DFT results

According to GGA-PBE, TiAl2 (space group Fm-3m) has a lowest optical phonon frequency at Γ (imaginary shown as negative) of 228.9 1/cm.
According to GGA-PBEsol, trigonal CuAlTe₂ (copper aluminum ditelluride) (space group P3m1, No. 156) has a lowest optical phonon frequency at Γ (imaginary shown as negative) of 35.11 1/cm.
At the PET-OMat-S (machine-learned potential) level, InBN2 (space group R3m) shows a lowest optical phonon frequency at Γ (imaginary shown as negative) of 18.43 1/cm.
At the PET-MAD-S 1.6 (machine-learned potential) level, CsCl-type InPd (+3% biaxial strain in (001), no Poisson relaxation) shows a lowest optical phonon frequency at Γ (imaginary shown as negative) of 108.5 1/cm.
According to PET-MAD-S 1.6 (machine-learned potential), Cd2Zn2Se3Te (space group Pmm2) has a lowest optical phonon frequency at Γ (imaginary shown as negative) of 41.85 1/cm.
According to GGA-PBE, TiSiO4 (space group Cmmm) (-2.25% biaxial strain in the (010) plane, other dimensions held) has a lowest optical phonon frequency at Γ (imaginary shown as negative) of 118.7 1/cm.
According to GFN1-xTB (tight binding), rhombohedral SiC (silicon carbide) (space group R-3m, No. 166) (under uniaxial strain of +0.8% in the [11-20] direction) has a lowest optical phonon frequency at Γ (imaginary shown as negative) of 202.0 1/cm.
At the MACE-MPA-0+D3(BJ) (machine-learned potential) level, monoclinic B₃GaN₃P (space group Cm, No. 8) shows a lowest optical phonon frequency at Γ (imaginary shown as negative) of 71.11 1/cm.